Simulation summary

When AgAt in Fm-3m is calculated with r2SCAN+rVV10, the net magnetic moment μ is 0.00 μB per atom.

We ran r2SCAN+rVV10 on LiMoO<sub>3</sub>(OH)·H<sub>2</sub>O in P2<sub>1</sub> and found that its calculated density is 3.34 g/cm^3, its formation energy with respect to competing phases is 31 meV atom⁻¹ and its E<sub>coh</sub> is 4.57 eV per atom.

When KNaSiF6 in F-43m is calculated with r2SCAN+rVV10, the lowest zone-center optical phonon frequency is 70 1/cm and the highest Γ-point phonon frequency including LO–TO splitting is 816 1/cm.

When BaCuS<sub>3</sub>Sc in Cmcm is calculated with r2SCAN meta-GGA, the net magnetic moment μ is 0.00 μB per atom.

When TiAl3-type Pd3Tl in I4/mmm is calculated with r2SCAN meta-GGA, the ΔH<sub>f</sub> is -0.24 eV per atom.

We ran r2SCAN meta-GGA on NiAs-type SbTi in P6<sub>3</sub>/mmc and found that its lowest principal resistivity ρ<sub>min</sub> at 300 K (phonon scattering only) is 17.76 μΩ-cm.

When Be<sub>2</sub>F<sub>6</sub>LiNa in C2/c is calculated with r2SCAN+rVV10, the volume is 9.6 Å³ per atom.

When CdN<sub>2</sub>Si in I-42d is calculated with r2SCAN meta-GGA, the ε<sub>∞</sub> (r2SCAN) is 5.33.